r2SCAN predicts that GaLa$_{2}$Si$_{3}$ [Imm2] has an imaginary dielectric function ε$_{2}$ (interband only) at 0.5 eV of 62, an imaginary dielectric function ε$_{2}$ (interband only) at 0.75 eV of 29, an imaginary dielectric function ε$_{2}$ (interband only) at 1 eV of 29, an imaginary dielectric function ε$_{2}$ (interband only) at 1.25 eV of 25, an imaginary dielectric function ε$_{2}$ (interband only) at 1.5 eV of 21 and an imaginary dielectric function ε$_{2}$ (interband only) at 2 eV of 16.

r2SCAN gives SnAg$_{2}$Mg [P4/mmm] a shear modulus μ of 16.8 GPa, an elastic modulus (E) of 46.7 GPa, a Poisson's ratio of 0.39, a crystallographic density D$_{x}$ of 7.55 g/cc, a K of 70.4 GPa and an A$_{U}$ of 4.2.